First-principles data

According to HSE06 hybrid DFT, LiY2RuO6 (P21/c) (remark: not the ground state) has an average Y-site bond length (8 nearest neighbors) of 2.414 Å.